Calculated properties

HSE06 run on NbRuBi (space group F-43m) finished: calculated band gap = 1.1 eV
N12 run on KLiO (space group Cmce) finished: calculated band gap = 2.7 eV
r2SCAN+rVV10+SOC run on TlF (space group P4/nmm), at 2 GPa finished: calculated band gap = 2.7 eV
HSE06 run on CsCl-type cobalt monosilicide, shear strain of +6.75% between the [001] and [110] directions finished: calculated band gap = 0.0 eV
MS2 run on cubic intermetallic NbNi3 (space group Pm-3m) finished: calculated band gap = 0.0 eV
M11 run on cubic beryllium zinc selenide (Be3ZnSe4) (space group P-43m) finished: calculated band gap = 7.8 eV
r2SCAN+rVV10 run on monoclinic As1 Bi1 Ga4 In2 P3 Sb1 (space group C2) (remark: doubtful: so small a gap may close between the k-points) finished: calculated band gap = 0.0 eV
r2SCAN run on tetragonal intermetallic Sc2HfPd (space group P4/mmm), lattice parameters set to Sc2HfCu values finished: calculated band gap = 0.0 eV
r2SCAN run on In5As2Sb3 (space group R-3m) finished: calculated band gap = 0.0 eV; vs experimental value: InAs0.4Sb0.6 (alloy, F-43m): optical gap = 0.1 eV (298 K, approximate composition of gap minimum; may be raised by Moss-Burstein shift, optical absorption)
M05-2X run on monoclinic Bi3 Fe2 Pt2 Sb1 Zr4 (space group C2) finished: calculated band gap = 3.5 eV
HSE06 run on tetragonal Au2 Mg1 Si1 Te4 (space group I-4) finished: calculated band gap = 0.9 eV
HSE06 run on trigonal platinum cadmium boride (Pt2CdB) (space group P-3m1) finished: calculated band gap = 0.0 eV
r2SCAN run on tetragonal Br1 Cl5 Ge1 Tl2 (space group I4mm) finished: calculated band gap = 1.9 eV
PBEsol+SOC run on trigonal strontium magnesium aluminum germanide (SrMgAl2Ge2) (space group P-3m1) finished: calculated band gap = 0.0 eV
HSE06 run on rhombohedral intermetallic Sc4Ir2Au (space group R-3m) finished: calculated band gap = 0.0 eV
PBEsol run on orthorhombic zirconium vanadium boride (ZrVB4) (space group Immm) finished: calculated band gap = 0.0 eV
M06 run on rhombohedral Sb2 Se2 Te1 (space group R-3m), shear strain of +4.5% between the [11-20] and [0001] directions (remark: doubtful: the step to a band edge, which was taken from another method's bands, may not hold here) finished: calculated band gap = 1.4 eV
HSE06 run on tetragonal intermetallic CoIn2Cu (space group P4/mmm) (remark: not the ground state; doubtful: it relaxed to a cell whose proportions differ from the given one's by over 8%) finished: calculated band gap = 0.0 eV
PBEsol run on monoclinic ordered ZrTa0.5Nb0.5O4F (space group P2), (001) plane strained biaxially by +2.25% finished: calculated band gap = 3.2 eV
PBEsol+DMFT run on cubic palladium nickel antimonide (PdNiSb) (space group F-43m) finished: calculated band gap = 0.0 eV
r2SCAN run on TaRu3AlZn (space group I4/mmm) finished: calculated band gap = 0.0 eV
TM run on cubic intermetallic CaYIr4 (space group F-43m) finished: calculated band gap = 0.0 eV
HSE06 run on hexagonal silver gold aluminum oxide (AgAuAl2O4) (space group P-6m2), at 5 GPa finished: calculated band gap = 1.5 eV
HSE06 run on cubic ordered HfGa0.5Al0.5 (space group Fm-3m) finished: calculated band gap = 0.0 eV